DFT-PBEsol run on InBPAs (space group Pmm2) (remark: without LO-TO splitting) finished: highest-frequency Γ mode without LO–TO splitting = 785 cm^-1
DFT-HSE06 run on Hf₂Nb₂CN₂ (space group Imm2) (remark: without LO-TO splitting) finished: highest-frequency Γ mode without LO–TO splitting = 645 cm^-1
DFT-r2SCAN run on Nb₃Ru (space group Fm3̄m), pressurized to 5 GPa (remark: without LO-TO splitting) finished: highest-frequency Γ mode without LO–TO splitting = 239 cm^-1
PET-OMAD-S (machine-learned potential) run on Pb₄MgSe₅ (space group R3̄m) (remark: without LO-TO splitting) finished: highest-frequency Γ mode without LO–TO splitting = 229 cm^-1
SevenNet-0 (machine-learned potential) run on In₂PAs (space group P3m1) (remark: without LO-TO splitting) finished: highest-frequency Γ mode without LO–TO splitting = 308 cm^-1
DFT-PBEsol run on MgZn₃Te₄ (space group P3m1) (remark: without LO-TO splitting) finished: highest-frequency Γ mode without LO–TO splitting = 281 cm^-1
DFT-r2SCAN run on Ba3Be3AsP2H3 (space group R3) (remark: without LO-TO splitting) finished: highest-frequency Γ mode without LO–TO splitting = 1522 cm^-1
DFT-r2SCAN run on ThOsH₆ (space group R3̄m), pressurized to 4 GPa (remark: without LO-TO splitting) finished: highest-frequency Γ mode without LO–TO splitting = 2143 cm^-1
DFT-r2SCAN run on Cs2KRbAu2P2 (space group Pm), at 4 GPa (remark: without LO-TO splitting) finished: highest-frequency Γ mode without LO–TO splitting = 337 cm^-1
DFT-HSE06 run on LaLi₂InO₄ (space group P3̄m1) (remark: without LO-TO splitting) finished: highest-frequency Γ mode without LO–TO splitting = 899 cm^-1
DFT-r2SCAN run on MgCdHg₂Te₄ (space group Pm) (remark: without LO-TO splitting) finished: highest-frequency Γ mode without LO–TO splitting = 242 cm^-1
DFT-PBEsol run on Bi₂SO₆ (space group C2/c) (remark: without LO-TO splitting) finished: highest-frequency Γ mode without LO–TO splitting = 1096 cm^-1
r²SCAN+D3(BJ) run on ZrAs₂O₆F₂ (space group P3̄m1) (remark: without LO-TO splitting) finished: highest-frequency Γ mode without LO–TO splitting = 1021 cm^-1
PET-OMat-S (machine-learned potential) run on IrAgCu2 (space group P2/m) (remark: without LO-TO splitting) finished: highest-frequency Γ mode without LO–TO splitting = 235 cm^-1
DFT-PBEsol run on Ge₂BiGaTe₅ (space group Cm), cell parameters taken from Ge₂BiSbTe₅ (remark: without LO-TO splitting) finished: highest-frequency Γ mode without LO–TO splitting = 189 cm^-1
DFT-HSE06 run on Li₂TlPO₄ (space group I4̄2m) (remark: without LO-TO splitting) finished: highest-frequency Γ mode without LO–TO splitting = 1000 cm^-1